β-Si3N4(0001) with 6.0 OH and 6.0 NH per nm², tetrakis(dimethylamido)molybdenum adsorbed, 1.50 nm² cell / optB88-vdW//r²SCAN+rVV10 (remark: not checked against measurements; the slab has a lower form) / molecular adsorption energy (negative if bound): -1.05 eV
OH-terminated amorphous InGaZnO4 (6.9 OH nm⁻²), bis(ethylcyclopentadienyl)ruthenium adsorbed on a full inhibitor layer of (dimethylamino)trimethylsilane (bound by SiMe3(NMe2) + H* → SiC3H9* + C2H7N; 3.4 per nm²), lateral cell area: 1.16 nm² / rev-vdW-DF2//r²SCAN+rVV10 (remark: not checked against measurements; crowded by its periodic images; one patch of a glass that a learned potential made; the slab has a lower form) / molecular adsorption energy (negative if bound): -0.67 eV